First-principles data

TeSe3O8 [C2] / DFT-r2SCAN / volume: 15 Å³ per atom
Ti3AlC [Pm-3m], +2.25% uniaxial strain along [110] / DFT-HSE06 / volume: 14 Å³ per atom
Ag2GaScS4 [I-4] / DFT-r2SCAN / volume: 23 Å³ per atom
Y5Zn [P4/mmm] / HISS / volume: 31 Å³ per atom